DFT results

Compound & System & Functional & Remark & Result \\
\hline
dimerized Si(100)-(2×1) with one terminal Si-F bond per dimer atom & etch step (*Si)SiF3 + HCl(g) → *SiH + SiClF3(g) (HCl breaking the last Si-Si back bond; once the site has reacted with 2 F2), supercell cross-section 1.18 nm² & transition-state theory on RPBE//r2SCAN+rVV10 & r2SCAN+rVV10 missed its lab check on barriers & log10 of the rate of crossing the barrier in s⁻¹ (from the gas at 1 Torr, per free site, 25 °C) -33.1; log10 of the rate of crossing the barrier in s⁻¹ (from the gas at 1 Torr, per free site, 250 °C) -17.7; log10 of the rate of crossing the barrier in s⁻¹ (from the gas at 1 Torr, per free site, 600 °C) -9.4 \\
amorphous SiO2 with a free OH coverage of 1.4 per nm² & ligand transfer O* + NbCl5 → O-NbCl4* + Cl*, which hands Cl to a top Si atom (originally bonded to 4 O), 1.45 nm^2 surface supercell & transition-state theory on r2SCAN+rVV10 & not checked against measurements; a higher saddle may lie on the way; a lower path may exist; one patch of a glass that a learned potential made; the site is in a strained three-membered ring; the surface is metastable, as it has a lower form & log10 of the rate of crossing the barrier in s⁻¹ (from the gas at 1 Torr, per free site, 150 °C) 0.3; log10 of the rate of crossing the barrier in s⁻¹ (from the gas at 1 Torr, per free site, 250 °C) 0.3; log10 of the rate of crossing the barrier in s⁻¹ (from the gas at 1 Torr, per free site, 350 °C) 0.3; log10 of the rate constant of crossing the barrier in s⁻¹ (from the adsorbed state, 150 °C) 2.0; log10 of the rate constant of crossing the barrier in s⁻¹ (from the adsorbed state, 250 °C) 4.0; log10 of the rate constant of crossing the barrier in s⁻¹ (from the adsorbed state, 350 °C) 5.3 \\